First-principles data

Task: estimate the DFT (PBEsol) result for ordered Mg0.75Zn0.25O (C2/m, monoclinic).
Answer: unit cell dimension a 9.906 Å, cell length b 2.992 Å, lattice parameter c 5.175 Å, calculated density 4.448 g/cc, mean nearest-neighbour distance 2.105 Å and ∠(a, c) of the conventional cell 100.0 deg

Task: estimate the r2SCAN meta-GGA result for nitrogen substituting for oxygen (NO) in ReO3-type WO3 (substitution level 1/24).
Answer: unit cell dimension a 3.815 Å, average distance from the dopant site to its 2 nearest neighbors 1.928 Å and ΔV_atom/V_atom 0.602 %

Task: estimate the DFT (PBE) result for magnesium substituting for aluminum (MgAl) (next to 4 As) in In3Al2As4Sb (Cm, monoclinic) (substitution level 1/6).
Answer: unit cell dimension a 7.440 Å, cell length b 4.300 Å, lattice parameter c 17.97 Å, average distance from the dopant site to its 4 nearest neighbors 2.657 Å and ΔV_atom/V_atom 0.316 %

Q: What does r2SCAN+D3(BJ) give for bromine substituting for selenium (BrSe) (site 1 of 2) in α-AuSe (substitution level 1/12)?
A: The unit cell dimension a is 12.45 Å, the cell length b is 3.718 Å, the lattice parameter c is 8.434 Å, the average distance from the dopant site to its 3 nearest neighbors is 2.593 Å and the ΔV_atom/V_atom is 1.417 %.

Q: What does r2SCAN meta-GGA give for antimony substituting for titanium (SbTi) (site 1 of 2) in Ti5SiN8 (I-4, tetragonal) (substitution level 1/10)?
A: The unit cell dimension a is 7.008 Å, the lattice parameter c is 7.034 Å and the ΔV_atom/V_atom is 1.563 %.

Task: estimate the DFT (PBEsol) result for indium substituting for zinc (InZn) in ZnO (P4_2/mnm, tetragonal) (substitution level 1/16).
Answer: unit cell dimension a 5.574 Å, lattice parameter c 3.275 Å, average distance from the dopant site to its 4 nearest neighbors 2.090 Å and ΔV_atom/V_atom 2.516 %

Q: What does DFT (PBEsol) give for ZrTiS4 (P21/m)?
A: The unit cell dimension a is 6.402 Å, the cell length b is 3.655 Å, the lattice parameter c is 9.859 Å, the calculated density is 4.051 g/cc, the mean nearest-neighbour distance is 2.465 Å and the ∠(a, c) of the conventional cell is 108.2 deg.

Q: What does DFT (PBE) give for iodine substituting for chlorine (ICl) (site 2 of 2) in CsRbO6Cl2 (R3m, rhombohedral) (substitution level 1/6)?
A: The unit cell dimension a is 6.371 Å, the lattice parameter c is 18.02 Å, the average distance from the dopant site to its 3 nearest neighbors is 1.824 Å and the ΔV_atom/V_atom is 0.611 %.

Q: What does DFT (PBEsol) give for Ta3Nb2VC3 (P3m1, trigonal)?
A: The unit cell dimension a is 3.072 Å and the lattice parameter c is 14.55 Å.

Task: estimate the DFT (PBE) result for InAl2 (P-3m1).
Answer: unit cell dimension a 3.052 Å, lattice parameter c 7.544 Å, calculated density 4.606 g/cc, mean nearest-neighbour distance 2.926 Å and shortest nearest-neighbor distance 2.863 Å

Q: What does PBE+D3(BJ) give for Mo2SSe3 (P-6m2)?
A: The unit cell dimension a is 3.243 Å and the lattice parameter c is 25.13 Å.

Q: What does DFT (PBEsol) give for ordered Sn0.125Si0.375Ge0.5 (Pmm2, orthorhombic)?
A: The unit cell dimension a is 4.012 Å, the cell length b is 8.036 Å and the lattice parameter c is 5.663 Å.

Q: What does r2SCAN meta-GGA give for arsenic substituting for selenium (AsSe) (next to 4 Zn) in MgZn4Se3Te2 (Cm, monoclinic) (doped with 16.7% arsenic)?
A: The unit cell dimension a is 13.86 Å, the cell length b is 4.108 Å, the lattice parameter c is 10.30 Å, the average distance from the dopant site to its 4 nearest neighbors is 2.404 Å and the ΔV_atom/V_atom is -0.357 %.

Task: estimate the DFT (PBEsol) result for a 2D slab of ordered Sn0.5Ge0.5Te.
Answer: unit cell dimension a 4.324 Å, cell length b 4.408 Å, mean nearest-neighbour distance 2.788 Å, z_max − z_min of the atomic positions 3.034 Å and mean bond length at the Te site for 3-fold coordination 2.905 Å

Q: What does DFT (PBE) give for zinc substituting for aluminum (ZnAl) in BaAlSiH (P3m1, trigonal) (at a (0001) biaxial strain of +0.5% (ordered structure's axes), site fraction 1/9)?
A: The unit cell dimension a is 4.350 Å, the lattice parameter c is 5.171 Å, the mean separation between the doped site and its nearest neighbour (NN) is 1.760 Å and the ΔV_atom/V_atom is -0.286 %.

Task: estimate the PBE+D3(BJ) result for arsenic substituting for selenium (AsSe) (site 1 of 3) in W3MoS5Se3 (P3m1, trigonal) (substitution level 1/9).
Answer: unit cell dimension a 3.204 Å, lattice parameter c 24.45 Å, average distance from the dopant site to its 3 nearest neighbors 2.544 Å and ΔV_atom/V_atom -0.739 %

Q: What does DFT (PBE) give for B1 PbTe?
A: The unit cell dimension a is 6.566 Å.
As measured, it has a = 6.46 Å (single crystal, 300 K).

Q: What does DFT (PBEsol) give for fluorine substituting for oxygen (FO) in MgO (substitution level 1/16)?
A: The unit cell dimension a is 4.258 Å, the average distance from the dopant site to its 6 nearest neighbors is 2.219 Å and the ΔV_atom/V_atom is 3.462 %.

Q: What does DFT (PBEsol) give for w-BN (P63mc) (under +1.5% of biaxial strain in the (0001) plane)?
A: The unit cell dimension a is 2.580 Å and the lattice parameter c is 4.198 Å.
Measurements on unstrained BN (wurtzite (B4), P63mc) find a = 2.55, c = 4.215 Å (X-ray powder diffraction).

Task: estimate the r2SCAN meta-GGA result for rock-salt MgSe.
Answer: unit cell dimension a 5.464 Å, calculated density 4.206 g/cc, mean nearest-neighbour distance 2.732 Å and shortest nearest-neighbor distance 2.732 Å
Experiment gives it a = 5.45 Å (rock-salt, 298 K) and a density of 4.2 g/cm³ (rock salt).

Q: What does PBE+D3(BJ) give for HfPtSe2Te2 (Pm, monoclinic)?
A: The unit cell dimension a is 6.136 Å, the cell length b is 3.835 Å, the lattice parameter c is 6.225 Å, the calculated density is 8.922 g/cc, the mean nearest-neighbour distance is 2.623 Å and the ∠(a, c) of the conventional cell is 91.33 deg.

Task: estimate the DFT (PBE) result for sulfur substituting for boron (SB) (site 1 of 2) in FeNiB2 (Pmc2_1, orthorhombic) (doped with 6.25% sulfur).
Answer: unit cell dimension a 3.049 Å, cell length b 3.949 Å, lattice parameter c 5.416 Å, average distance from the dopant site to its 2 nearest neighbors 2.030 Å and ΔV_atom/V_atom 3.194 %

Task: estimate the DFT (PBE) result for B2 CoAl.
Answer: unit cell dimension a 2.857 Å, calculated density 6.118 g/cc, mean nearest-neighbour distance 2.474 Å and shortest nearest-neighbor distance 2.474 Å
As measured, it has a = 2.854 Å (β) and a density of 6.07 g/cm³ (pycnometric).

Q: What does DFT (PBE) give for a 2D slab of GeCrTe3?
A: The unit cell dimension a is 6.892 Å, the mean nearest-neighbour distance is 2.612 Å, the z_max − z_min of the atomic positions is 3.445 Å and the mean bond length at the Ge site for 4-fold coordination is 2.572 Å.

Q: What does DFT (PBE) give for cubic perovskite CsHgCl3?
A: The unit cell dimension a is 5.402 Å, the calculated density is 4.634 g/cc, the mean nearest-neighbour distance is 2.925 Å and the mean bond length at the Hg site for 6-fold coordination is 2.701 Å.
In experiments on CsHgCl3 (Pm-3m), a = 5.44 Å (perovskite).

Q: What does DFT (PBEsol) give for HfZrCN (R3m, rhombohedral)?
A: The unit cell dimension a is 3.242 Å, the lattice parameter c is 15.89 Å, the calculated density is 10.18 g/cc, the mean nearest-neighbour distance is 2.282 Å and the shortest nearest-neighbor distance is 2.273 Å.

Q: What does DFT (PBEsol) give for Cl substituting for Se in SnSiS2Se2 (C2) (10% Cl)?
A: The unit cell dimension a is 8.170 Å, the cell length b is 9.371 Å, the lattice parameter c is 5.672 Å, the average distance from the dopant site to its 2 nearest neighbors is 2.579 Å and the ΔV_atom/V_atom is 1.579 %.

Task: estimate the DFT (PBEsol) result for tin substituting for aluminum (SnAl) in GaAlB3N5 (R3m, rhombohedral) (substitution level 1/4).
Answer: unit cell dimension a 2.813 Å, lattice parameter c 35.20 Å, average distance from the dopant site to its 4 nearest neighbors 2.008 Å and ΔV_atom/V_atom 2.770 %

Task: estimate the r2SCAN meta-GGA result for indium substituting for tin (InSn) (site 1 of 2) in K2SnGeSb2 (P3m1, trigonal) (substitution level 1/8).
Answer: unit cell dimension a 4.294 Å, lattice parameter c 25.94 Å, average distance from the dopant site to its 3 nearest neighbors 2.911 Å and ΔV_atom/V_atom -0.001 %

Q: What does DFT (PBEsol) give for sulfur substituting for selenium (SSe) in stannite Cu2ZnSnSe4 (substitution level 1/16)?
A: The unit cell dimension a is 5.654 Å, the lattice parameter c is 11.27 Å, the average distance from the dopant site to its 4 nearest neighbors is 2.341 Å and the ΔV_atom/V_atom is -0.928 %.

Q: What does DFT (PBE) give for WNb2 (P-3m1, trigonal) (biaxial ε_∥ = +1% in (0001) ∥ {111}_cubic)?
A: The unit cell dimension a is 4.647 Å and the lattice parameter c is 2.790 Å.

Q: What does r2SCAN meta-GGA give for silver substituting for gold (AgAu) in β-Ti3Au (Pm-3n, cubic) (doped with 12.5% silver)?
A: The unit cell dimension a is 5.091 Å, the average distance from the dopant site to its 12 nearest neighbors is 2.860 Å and the ΔV_atom/V_atom is 0.186 %.